Simulation summary

The reaction O-H* + SiMe2Cl2 → O-SiMe2Cl* + HCl (first ligand exchange) on amorphous SiO2 with 4.1 × 10¹⁴ OH groups/cm² (simulation cell of area 1.45 nm²) was studied in transition-state theory on HSE06-D3(BJ)//r²SCAN+rVV10 (remark: r2SCAN+rVV10 missed its lab check on barriers; one patch of a glass that a learned potential made), where its log_10 k(400 °C) for barrier crossing by the adsorbed reactant (k in s⁻¹) equals 0.8.

Within transition-state theory on HSE06-D3(BJ)//r²SCAN+rVV10, the reaction SiH3* → SiH2* + H* (decomposition of an adsorbed fragment; the group's H moves to a surface Ga atom that is two bonds from its site, and its Si atom bonds to a surface Sb atom that is bonded to its site) at two bonded surface atoms (Ga-SiH3 and Sb-H) on otherwise unpassivated GaSb(110) surface (surface supercell of 1.58 nm²) (remark: r2SCAN+rVV10 missed its lab check on barriers) is found to have a lg(k/s⁻¹) at 400 °C of 2.3, a lg(k/s⁻¹) at 550 °C of 4.1 and a lg(k/s⁻¹) at 700 °C of 5.4.

The reaction O-H* + InCp → O-In* + CpH (first ligand exchange) on hydroxylated α-Al2O3(0001), with 15.3 bridging OH per nm² (1.37 nm² cell) was studied in transition-state theory on r²SCAN+rVV10 (remark: this method missed its lab check on barriers), where its log_10 k(300 °C) for barrier crossing by the adsorbed reactant (k in s⁻¹) equals 3.0 and its log_10 k(400 °C) for barrier crossing by the adsorbed reactant (k in s⁻¹) equals 4.5.

Within transition-state theory on RPBE//r²SCAN+rVV10, the reaction H2O → OH* + H* (dissociative adsorption) on InAs(110) surface without adsorbates (surface supercell of 1.57 nm²) (remark: r2SCAN+rVV10 missed its lab check on barriers) is found to have a base-10 logarithm of the rate constant (s⁻¹) at 300 °C, with the adsorbed state as the initial state of 1.3 and a base-10 logarithm of the rate constant (s⁻¹) at 400 °C, with the adsorbed state as the initial state of 3.1.